At the r²SCAN shifted to the HSE06 gap level, AgSiP (R3m) shows a theoretical excess of the optical onset over the energy gap of 0.35 eV, a direct absorption onset at α = 10 μm⁻¹ of 1.86 eV, an α_dir(589 nm) of 17 per μm and a limiting efficiency of a 0.5-micrometre-thick solar cell based on the direct absorption spectrum of 21.4 %.
According to r²SCAN+U+rVV10 shifted to the HSE06 gap, MnAlBr6 (C2/m) has a theoretical excess of the optical onset over the energy gap of 0.10 eV, a direct absorption onset at α = 10 μm⁻¹ of 1.75 eV, an α_dir(589 nm) of 8.7 per μm and a limiting efficiency of a 0.5-micrometre-thick solar cell based on the direct absorption spectrum of 29.1 %.
According to r²SCAN+U shifted to the HSE06 gap, PbCrAsO6 (P312) has a theoretical excess of the optical onset over the energy gap of 0.05 eV, a direct absorption onset at α = 10 μm⁻¹ of 1.49 eV, an α_dir(589 nm) of 30 per μm and a limiting efficiency of a 0.5-micrometre-thick solar cell based on the direct absorption spectrum of 29.7 %.
According to r²SCAN shifted to the HSE06 gap, BaAm(PO4)2 (C2/c) has a theoretical excess of the optical onset over the energy gap of 0.05 eV, a direct absorption onset at α = 10 μm⁻¹ of 2.77 eV, an α_dir(589 nm) of 0.75 per μm and a limiting efficiency of a 0.5-micrometre-thick solar cell based on the direct absorption spectrum of 19.6 %.
According to r²SCAN shifted to the HSE06 gap, NaPb (I4_1/acd) has a theoretical excess of the optical onset over the energy gap of 0.32 eV, a direct absorption onset at α = 10 μm⁻¹ of 0.78 eV, an α_dir(589 nm) of 80 per μm and a limiting efficiency of a 0.5-micrometre-thick solar cell based on the direct absorption spectrum of 3.3 %.
At the r²SCAN+rVV10 shifted to the HSE06 gap level, CsAtF (I4/mmm) shows a theoretical excess of the optical onset over the energy gap of 0.44 eV, a direct absorption onset at α = 10 μm⁻¹ of 4.19 eV, an α_dir(589 nm) of 0.00 per μm and a limiting efficiency of a 0.5-micrometre-thick solar cell based on the direct absorption spectrum of 7.0 %.
According to r²SCAN+U shifted to the HSE06 gap, K3CeCr2O8 (Cm) has a theoretical excess of the optical onset over the energy gap of 0.20 eV, a direct absorption onset at α = 10 μm⁻¹ of 1.75 eV, an α_dir(589 nm) of 24 per μm and a limiting efficiency of a 0.5-micrometre-thick solar cell based on the direct absorption spectrum of 23.1 %.
According to r²SCAN+rVV10 shifted to the HSE06 gap, Cd5TeS4 (I-4m2) has a theoretical excess of the optical onset over the energy gap of 0.12 eV, a direct absorption onset at α = 10 μm⁻¹ of 3.16 eV, an α_dir(589 nm) of 3.7 per μm and a limiting efficiency of a 0.5-micrometre-thick solar cell based on the direct absorption spectrum of 27.5 %.
At the r²SCAN+rVV10 shifted to the HSE06 gap level, Li2PbTcCl8 (P-1) shows a theoretical excess of the optical onset over the energy gap of 0.02 eV, a direct absorption onset at α = 10 μm⁻¹ of 2.70 eV, an α_dir(589 nm) of 0.00 per μm and a limiting efficiency of a 0.5-micrometre-thick solar cell based on the direct absorption spectrum of 9.3 %.
According to r²SCAN shifted to the HSE06 gap, NaMnP (P4/nmm) has a theoretical excess of the optical onset over the energy gap of 0.46 eV, a direct absorption onset at α = 10 μm⁻¹ of 2.54 eV, an α_dir(589 nm) of 0.00 per μm and a limiting efficiency of a 0.5-micrometre-thick solar cell based on the direct absorption spectrum of 14.6 %.
At the r²SCAN+rVV10 shifted to the HSE06 gap level, Tl3La2AcTe6 (C2/m) shows a theoretical excess of the optical onset over the energy gap of 1.17 eV, a direct absorption onset at α = 10 μm⁻¹ of 3.14 eV, an α_dir(589 nm) of 0.00 per μm and a limiting efficiency of a 0.5-micrometre-thick solar cell based on the direct absorption spectrum of 5.0 %.
According to r²SCAN shifted to the HSE06 gap, Cs2Tl4O7 (P-31m) has a theoretical excess of the optical onset over the energy gap of 0.24 eV, a direct absorption onset at α = 10 μm⁻¹ of 2.35 eV, an α_dir(589 nm) of 8.7 per μm and a limiting efficiency of a 0.5-micrometre-thick solar cell based on the direct absorption spectrum of 26.5 %.
According to r²SCAN+rVV10 shifted to the HSE06 gap, gallium telluride (GaTe) (R-3m) has a theoretical excess of the optical onset over the energy gap of 0.96 eV, a direct absorption onset at α = 10 μm⁻¹ of 2.60 eV, an α_dir(589 nm) of 1.4 per μm and a limiting efficiency of a 0.5-micrometre-thick solar cell based on the direct absorption spectrum of 11.6 %.
According to r²SCAN shifted to the HSE06 gap, Al2CS (I-42d) has a theoretical excess of the optical onset over the energy gap of 1.18 eV, a direct absorption onset at α = 10 μm⁻¹ of 4.67 eV, an α_dir(589 nm) of 0.00 per μm and a limiting efficiency of a 0.5-micrometre-thick solar cell based on the direct absorption spectrum of 0.4 %.
At the r²SCAN+rVV10 shifted to the HSE06 gap level, SrAl2Te4 (I4/m) shows a theoretical excess of the optical onset over the energy gap of 0.90 eV, a direct absorption onset at α = 10 μm⁻¹ of 3.29 eV, an α_dir(589 nm) of 0.00 per μm and a limiting efficiency of a 0.5-micrometre-thick solar cell based on the direct absorption spectrum of 2.3 %.
According to r²SCAN shifted to the HSE06 gap, YAg2GaS4 (P1) has a theoretical excess of the optical onset over the energy gap of 0.57 eV, a direct absorption onset at α = 10 μm⁻¹ of 3.31 eV, an α_dir(589 nm) of 0.50 per μm and a limiting efficiency of a 0.5-micrometre-thick solar cell based on the direct absorption spectrum of 16.0 %.
At the r²SCAN shifted to the HSE06 gap level, Ca6N2Se3 (R-3c) shows a theoretical excess of the optical onset over the energy gap of 0.52 eV, a direct absorption onset at α = 10 μm⁻¹ of 3.50 eV, an α_dir(589 nm) of 0.00 per μm and a limiting efficiency of a 0.5-micrometre-thick solar cell based on the direct absorption spectrum of 3.5 %.
According to r²SCAN shifted to the HSE06 gap, AgInGeO4 (I-4) has a theoretical excess of the optical onset over the energy gap of 0.38 eV, a direct absorption onset at α = 10 μm⁻¹ of 4.34 eV, an α_dir(589 nm) of 0.00 per μm and a limiting efficiency of a 0.5-micrometre-thick solar cell based on the direct absorption spectrum of 7.8 %.
At the r²SCAN+U+rVV10 shifted to the HSE06 gap level, CeFe2Br8 (C2/m) shows a theoretical excess of the optical onset over the energy gap of 0.03 eV, a direct absorption onset at α = 10 μm⁻¹ of 0.79 eV, an α_dir(589 nm) of 5.4 per μm and a limiting efficiency of a 0.5-micrometre-thick solar cell based on the direct absorption spectrum of 15.0 %.
At the r²SCAN+rVV10 shifted to the HSE06 gap level, HgZn3Se4 (Pmn2_1) shows a theoretical excess of the optical onset over the energy gap of 0.07 eV, a direct absorption onset at α = 10 μm⁻¹ of 3.12 eV, an α_dir(589 nm) of 4.3 per μm and a limiting efficiency of a 0.5-micrometre-thick solar cell based on the direct absorption spectrum of 26.5 %.
At the r²SCAN+U+rVV10 shifted to the HSE06 gap level, YCrI6 (C2) shows a theoretical excess of the optical onset over the energy gap of 0.24 eV, a direct absorption onset at α = 10 μm⁻¹ of 2.27 eV, an α_dir(589 nm) of 0.00 per μm and a limiting efficiency of a 0.5-micrometre-thick solar cell based on the direct absorption spectrum of 17.5 %.
At the r²SCAN+U shifted to the HSE06 gap level, Mg14TiVO16 (P4/mmm) shows a theoretical excess of the optical onset over the energy gap of 1.61 eV, a direct absorption onset at α = 10 μm⁻¹ of 4.81 eV, an α_dir(589 nm) of 0.0077 per μm and a limiting efficiency of a 0.5-micrometre-thick solar cell based on the direct absorption spectrum of 1.2 %.
At the r²SCAN+rVV10 shifted to the HSE06 gap level, HoPaS4 (P2/m) (remark: 4f levels left out) shows a theoretical excess of the optical onset over the energy gap of 0.32 eV, a direct absorption onset at α = 10 μm⁻¹ of 3.02 eV, an α_dir(589 nm) of 0.00 per μm and a limiting efficiency of a 0.5-micrometre-thick solar cell based on the direct absorption spectrum of 7.8 %.
According to r²SCAN shifted to the HSE06 gap, In2CrPuO8 (Cmmm) has a theoretical excess of the optical onset over the energy gap of 0.30 eV, a direct absorption onset at α = 10 μm⁻¹ of 2.98 eV, an α_dir(589 nm) of 2.1 per μm and a limiting efficiency of a 0.5-micrometre-thick solar cell based on the direct absorption spectrum of 17.1 %.
According to r²SCAN shifted to the HSE06 gap + SOC, Cs3Pb2Cl7 (I4/mmm) has a theoretical excess of the optical onset over the energy gap of 0.00 eV, a direct absorption onset at α = 10 μm⁻¹ of 3.49 eV, an α_dir(589 nm) of 2.0 per μm and a limiting efficiency of a 0.5-micrometre-thick solar cell based on the direct absorption spectrum of 20.0 %.
According to r²SCAN+U shifted to the HSE06 gap, Co2P3O10 (P-1) has a theoretical excess of the optical onset over the energy gap of 0.02 eV, a direct absorption onset at α = 10 μm⁻¹ of 1.43 eV, an α_dir(589 nm) of 22 per μm and a limiting efficiency of a 0.5-micrometre-thick solar cell based on the direct absorption spectrum of 22.2 %.
At the r²SCAN+rVV10 shifted to the HSE06 gap level, KSrBi (Pnma) shows a theoretical excess of the optical onset over the energy gap of 0.15 eV, a direct absorption onset at α = 10 μm⁻¹ of 2.36 eV, an α_dir(589 nm) of 5.5 per μm and a limiting efficiency of a 0.5-micrometre-thick solar cell based on the direct absorption spectrum of 28.7 %.
According to r²SCAN+U shifted to the HSE06 gap, KFe3(CO3)4 (C2) has a theoretical excess of the optical onset over the energy gap of 0.09 eV, a direct absorption onset at α = 10 μm⁻¹ of 3.16 eV, an α_dir(589 nm) of 0.00 per μm and a limiting efficiency of a 0.5-micrometre-thick solar cell based on the direct absorption spectrum of 14.0 %.
According to r²SCAN+rVV10 shifted to the HSE06 gap, HgZnTe2 (Pmn2_1) has a theoretical excess of the optical onset over the energy gap of 0.12 eV, a direct absorption onset at α = 10 μm⁻¹ of 2.17 eV, an α_dir(589 nm) of 8.7 per μm and a limiting efficiency of a 0.5-micrometre-thick solar cell based on the direct absorption spectrum of 27.6 %.
According to r²SCAN shifted to the HSE06 gap + SOC, CuAt (I4/m) has a theoretical excess of the optical onset over the energy gap of 0.13 eV, a direct absorption onset at α = 10 μm⁻¹ of 1.31 eV, an α_dir(589 nm) of 13 per μm and a limiting efficiency of a 0.5-micrometre-thick solar cell based on the direct absorption spectrum of 26.6 %.
According to r²SCAN shifted to the HSE06 gap, K4Au3I (R-3m) has a theoretical excess of the optical onset over the energy gap of 1.25 eV, a direct absorption onset at α = 10 μm⁻¹ of 2.80 eV, an α_dir(589 nm) of 0.00 per μm and a limiting efficiency of a 0.5-micrometre-thick solar cell based on the direct absorption spectrum of 5.4 %.
According to r²SCAN+rVV10 shifted to the HSE06 gap, Cs2PuBr5Cl (I4mm) has a theoretical excess of the optical onset over the energy gap of 0.12 eV, a direct absorption onset at α = 10 μm⁻¹ of 3.42 eV, an α_dir(589 nm) of 0.00 per μm and a limiting efficiency of a 0.5-micrometre-thick solar cell based on the direct absorption spectrum of 11.1 %.